First-principles data

[r²SCAN] Hf2TaFe (P4/mmm): net magnetic moment μ = 0.1 μB/atom